DFT results

r²SCAN predicts that Y5RhAu9 in Cm, #8 has a phonon-limited resistivity at 300 K along the best direction in r2SCAN of 22.14 μΩ cm, a ratio of the highest to the lowest resistivity by direction in r2SCAN of 1.46, a phonon-limited resistivity at 77 K by Ziman's formula in r2SCAN of 5.46 μΩ cm, a rise of the phonon-limited resistivity with temperature at 300 K in r2SCAN of 0.344 % per K, a Drude lifetime of the electrons at 300 K in r2SCAN of 16.2 fs and a plasma energy in r2SCAN of 3.43 eV. r²SCAN gives HfTi2C3 in P-3m1, #164 a phonon-limited resistivity at 300 K along the best direction in r2SCAN of 12.75 μΩ cm, a ratio of the highest to the lowest resistivity by direction in r2SCAN of 1.08, a phonon-limited resistivity at 77 K by Ziman's formula in r2SCAN of 0.65 μΩ cm, a rise of the phonon-limited resistivity with temperature at 300 K in r2SCAN of 0.529 % per K, a Drude lifetime of the electrons at 300 K in r2SCAN of 25.6 fs and a plasma energy in r2SCAN of 3.78 eV.